DFT results

HgInPTe (No. 160)
functional: r²SCAN
atomic volume: 30.1 Å^3/atom

NaAgZnSiTe₄ (No. 82)
functional: LDA
remark: doubtful: the cell and its end members may not have kept one structure
ΔE_mix vs. I4̄ Na₂ZnSiTe₄ and I4̄ Ag₂ZnSiTe₄: 12.39 meV/atom

Ba₂PdPtGe₆ (No. 38)
functional: LDA+SOC
mean density of states in a window of roughly ±0.2 eV centred on EF: 0.335 states/eV per atom

ordered Ge₀.₂₅Si₀.₇₅C (No. 115), under uniaxial strain of -3% in the [001] direction
functional: GGA-PBEsol
energy difference ΔE with respect to the unstrained lattice: 8.755 meV/atom
σ_uniaxial (tensile > 0): -8.464 GPa

CoGeN₂ (No. 194)
functional: HSE06
softest optical mode frequency at q = 0 (negative if unstable): 77.15 cm-1

YScGe₂O₇ (No. 5)
functional: r²SCAN0
calculated direct band gap: 7.064 eV

Sb₄SSeTe₄ (No. 6)
functional: PET-OMAD-S+D3(BJ) (machine-learned potential)
bulk modulus: 51 GPa

W3Ge5As (C2), on the lattice of Ta3Ge5As
functional: GGA-PBEsol
softest optical mode frequency at q = 0 (negative if unstable): 78.43 cm-1

AlSb (P42/mnm)
functional: TM
calculated energy band gap: 0.83 eV
measured: AlSb (phase not stated): band gap = 1.6 eV (indirect, conduction minimum at X)

ZrTiPd₂Cu₂In₂ (No. 115)
functional: r²SCAN+SOC
E_form: -0.47 eV/atom

MgZn4Se4Te (Imm2)
functional: DSH+SOC
calculated energy band gap: 2.45 eV

MgHg₃Se₃Te (No. 156)
functional: AM05
Hill shear modulus: 12.75 GPa
Young's modulus (Voigt–Reuss–Hill average): 35.06 GPa
C11: 66.66 GPa
C12: 41.42 GPa
C13: 33.93 GPa
C33: 67.47 GPa

AlB₂P₃ (No. 156), under uniaxial strain of +0.75% in the [0001] direction
functional: r²SCAN
atomic volume: 14.5 Å^3/atom

ordered Ge₀.₂₅Si₀.₇₅ (No. 187), -2% (0001) biaxial strain
functional: PET-MAD-S 1.6 (machine-learned potential)
energy difference ΔE with respect to the unstrained lattice: 10.88 meV/atom
half-trace of the in-plane stress tensor (compression negative): -4.353 GPa

La₂Pt₂Al (No. 71), at the lattice parameters of La₂Ni₂Al
functional: MS-B86bl
mean density of states in a window of roughly ±0.2 eV centred on EF: 0.634 states/eV per atom

magnesium metastannate (No. 63)
functional: HSE06
atomic volume: 10.8 Å^3/atom

Mo₂IrRh (No. 65)
functional: SCAN
atomic volume: 14.4 Å^3/atom

PtNi₅Sn₂ (No. 139)
functional: GGA-PBEsol
remark: doubtful: the average over energy may be far from the value at the Fermi level itself, and can even change the other way
mean density of states in a window of roughly ±0.2 eV centred on EF: 0.558 states/eV per atom

Cs₂ZnO₂ (No. 72)
functional: GGA-PBEsol
E_form: -1.30 eV/atom

La2Rh6BC (Fm-3m)
functional: r²SCAN
mean density of states in a window of roughly ±0.2 eV centred on EF: 0.504 states/eV per atom
Hill shear modulus: 60.75 GPa
Young's modulus (Voigt–Reuss–Hill average): 164.2 GPa
C11: 289.3 GPa
C12: 131.1 GPa
C44: 50.87 GPa

Nb₃W₃Mo₃MnFe₂ (No. 44)
functional: HSE06
remark: doubtful
E_form: 0.15 eV/atom

Ba₆Cu₂AuBi₃ (No. 71)
functional: GGA-PBEsol
atomic volume: 34.2 Å^3/atom

SrLa2Hg3 (P4/mmm)
functional: PET-OMAD-S (machine-learned potential)
atomic volume: 28.8 Å^3/atom

InAl₂PAs₂ (No. 156)
functional: PET-MAD-S 1.6 (machine-learned potential)
κl,avg (300 K): 22.15 W/(m K)
in-plane (⊥ c) lattice thermal conductivity at 300 K: 26.20 W/(m K)
lattice contribution to the c-axis thermal conductivity at 300 K: 14.04 W/(m K)
mean κ_lat of the monoisotopic crystal at T = 300 K: 22.17 W/(m K)

ZnHgTi₂O₆ (No. 146), under uniaxial strain of +2.4% in the [0001] direction
functional: LDA
atomic volume: 11.0 Å^3/atom

TaNb₂Mo₅ (No. 139), -1.5% (001) biaxial strain
functional: HSE06
atomic volume: 15.9 Å^3/atom

tetragonal lead titanate, +1% (110) biaxial strain
functional: GGA-PBEsol
remark: doubtful
κl,avg (300 K): 4.672 W/(m K)
lattice contribution to the c-axis thermal conductivity at 300 K: 3.371 W/(m K)
mean κ_lat of the monoisotopic crystal at T = 300 K: 4.681 W/(m K)
measured: unstrained PbTiO3 (P4mm): thermal conductivity = 2 W/(m K) (single crystal)

SiSeSF₅ (No. 8)
functional: HSE06+D3(BJ)
E_form: -2.19 eV/atom

La₂OCl (No. 166)
functional: HSE03+SOC
atomic volume: 21.0 Å^3/atom

Au (Fm-3m), -3% uniaxial strain along [001]
functional: GGA-PBEsol
bulk resistivity × MFP, basal plane: 8.284 10⁻¹⁶ Ω m²
c-axis resistivity–mean free path product: 8.566 10⁻¹⁶ Ω m²

Ti₄Ru₃Al (No. 123)
functional: GGA-PBEsol
density ρ: 7.472 g cm⁻³
mean nearest-neighbour (NN) spacing: 2.636 Å
length of lattice vector a: 3.069 Å
cell length c: 12.31 Å
avg. NN distance at the Ti site (12 neighbors): 2.787 Å

TiMoS4 (R3m)
functional: rVV10
E_form: -1.12 eV/atom